Simulation summary

Calculations on the (100) facet of ordered AlP0.4As0.6 [C2] (4.4 Å slab) with HSE06 hybrid DFT yield a calculated smallest valence-to-conduction band gap at the same k-point of 0.692 eV.
Calculations on Br1 Cl5 Mn1 Tl2 [I4mm] with HSE06 hybrid DFT (remark: doubtful: it includes the strain energy of another functional's geometry) yield an E_mix (ref. Tl2MnBr6 and Tl2MnCl6, both Fm-3m) of 0.590 meV/atom.
Calculations on Hf1 In1 Rh4 Ti2 [C2/m] with DFT (PBEsol) yield a mean atomic volume of 15 Å³ per atom.
Calculations on O on the N site (O_N) (next to 3 Nb and 3 V) in Hf2 N4 Nb1 V1 [P3m1] (site fraction 1/16) with r2SCAN meta-GGA yield a mean density of states in a window of roughly ±0.4 eV centred on EF of 0.373 states/eV per atom.
With HSE12s, we obtain for ordered Ta0.5Nb2.5Co2Cu [I4/mmm] (remark: doubtful: it includes the strain energy of another functional's geometry) an E_mix (ref. Ta3Co2Cu and Nb3Co2Cu, both P4/mmm) of -7.238 meV/atom.
With HSE06 hybrid DFT, we obtain for Cu9 La1 Sr2 [C2/m] a mean density of states in a window of roughly ±0.4 eV centred on EF of 0.415 states/eV per atom.
With HISS, we obtain for N2 Nb1 Y1 [P6_3/mmc] a calculated smallest valence-to-conduction band gap at the same k-point of 0.979 eV.
Calculations on S on the B site (S_B) in AlB2-type titanium diboride [P6/mmm] (site fraction 1/16) with rev-vdW-DF2 (remark: doubtful: it includes the strain energy of another functional's geometry) yield an energy of substitution of 4.1 eV.